Simulation summary

According to r2SCAN, Mg3B4O (space group R-3m) (spin-orbit: if heavy) has an Allen-Dynes logarithmic average frequency ω_ln (r2SCAN, any SOC correction included) of 61.0 meV, a clean-limit London penetration depth (r2SCAN, with any spin-orbit correction) of 53 nm, a clean-limit coherence length (r2SCAN, with any SOC correction) of 28 nm, a r2SCAN pairing gap variation over the Fermi surface, with spin-orbit correction if any of 149 % and a product λ⟨ω²⟩ of EPC constant and mean square phonon frequency in r2SCAN, with any SOC correction of 3207 meV².
At the r2SCAN level, α-neodymium metaborate (remark: with a line 97% as strong at 1438 cm⁻¹) shows a Raman shift of the most intense line above 50 cm⁻¹ of 366 cm-1.
At the PBEsol level, Ga₅Ir₄P (space group Pna2₁, orthorhombic) shows a shear modulus G of 80 GPa and a Young's modulus (Y) of 210 GPa.
According to HSE06, SnPtO₄ (space group P2/m, monoclinic) has a calculated band gap of 2.59 eV.
At the r2SCAN level, an AlGaRe₂Si₂(001) slab (space group P4mm, tetragonal) (remark: may be polar) shows a surface energy σ of 2.02 J m-2.
According to r2SCAN, InSc₂TlTe₃Se (space group R3m, rhombohedral) has a B_0 of 38 GPa.
At the G₀W₀@r2SCAN (with r2SCAN's spin-orbit coupling added) level, Ga₅AsTe₄ (space group R3m, rhombohedral) shows a calculated G0W0+SOC direct band gap of 1.53 eV and a calculated difference between the direct and fundamental band gaps (G0W0+SOC) of 0.58 eV.
According to r2SCAN+U, GeW₂O₆ (space group C2/c, monoclinic) has a maximum local moment m_max of 0.39 μB, a magnetization of 0.00 T and a ferromagnetic stabilization energy relative to the lowest competing magnetic order of -3 meV per magnetic atom.
At the r2SCAN level, IrLaO₃ (space group Cmcm, orthorhombic) shows a mass density of 10.05 g/cm3 and an E_coh per atom of 6.12 eV per atom.
At the r2SCAN level, Rh₃La₅ (space group Pnma, orthorhombic) shows a mass density of 7.47 g/cm3, a formation energy ΔE_cp relative to the most competing phases of 48 meV/atom, an E_coh per atom of 5.13 eV per atom and an electronic DOS g(E_F) of 0.68 per eV per atom.
According to r2SCAN+rVV10, Dy₂H₄S (space group R3̄m, rhombohedral) (remark: 4f levels left out) has a calculated band gap of 1.44 eV.
According to r2SCAN, W₅Nb₃Ti₂Si₈N₂₂ (space group P6̄m2, hexagonal) has a volume of 10.4 Å^3/atom.
According to the bands' velocities (r2SCAN, with PBEsol's spin-orbit correction), NbHfC₂ (space group R3̄m, rhombohedral) (spin-orbit: if heavy) has an ω_p (r2SCAN + SOC correction, if any) of 5.83 eV.
According to r2SCAN, AgPa3N4Se2 (space group R3m) has an E_form of -1.71 eV per atom.
At the r2SCAN level, ZnSi2PN5 (space group Cmc21) shows an E_form of -0.82 eV per atom.
According to r2SCAN+rVV10, Sn₃PbSe₄ (space group P2₁/m, monoclinic) has a mass density of 6.62 g/cm3, a formation energy ΔE_cp relative to the most competing phases of 14 meV/atom and an E_coh per atom of 3.55 eV per atom.
At the r2SCAN level, GaAuCa (space group Pnma, orthorhombic) shows a shear modulus G of 30 GPa and a Young's modulus (Y) of 78 GPa.
At the r2SCAN+rVV10 level, a Pt₂NaS₃(0001) slab (space group R3̄m, rhombohedral) shows a surface energy σ of 0.32 J m-2.
At the r2SCAN+rVV10 level, CoPrCsS₃ (space group Cmcm, orthorhombic) shows a volume of 28.3 Å^3/atom.
According to r2SCAN+rVV10, hexagonal barium zirconium selenide (space group P6₃/mmc, hexagonal) has a mass density of 5.45 g/cm3, a formation energy ΔE_cp relative to the most competing phases of 76 meV/atom, an E_coh per atom of 5.15 eV per atom and an electronic DOS g(E_F) of 0.04 per eV per atom.
According to HSE06+D3, ScSmS₃ (space group Pnma, orthorhombic) (remark: 4f moments left out) has a net magnetic moment μ of 0.00 Bohr magnetons per atom.
According to r2SCAN+rVV10, GaTlO₂ (space group R32, rhombohedral) has a net magnetic moment μ of 0.00 Bohr magnetons per atom.
According to r2SCAN+U, CrLi₂O₃ (space group C2/c, monoclinic) has a calculated smallest direct gap of 0.68 eV.
At the r2SCAN level, Mg2HgCdS4 (space group P-42m) shows a mass density of 4.23 g/cm3, a formation energy ΔE_cp relative to the most competing phases of 26 meV/atom and an E_coh per atom of 3.16 eV per atom.